{"compound": "Sc₆As₂PSe₃", "space_group": "C2/m", "system": "+1.2% uniaxial strain along [100]", "method": "PBEsol", "theoretical E_gap [eV]": 0.0}
{"compound": "CoRu₃Pd₄Si₄", "space_group": "I4̄2m", "method": "HSE12s", "remark": "doubtful", "atomic volume [Å3/atom]": 14}
{"compound": "KClF₂", "space_group": "C2/m", "method": "AFQMC", "cohesive energy [eV/atom]": 2.728}
{"compound": "SrAl₂C₂", "space_group": "P3̄m1", "method": "HSE06", "theoretical smallest direct gap [eV]": 2.147}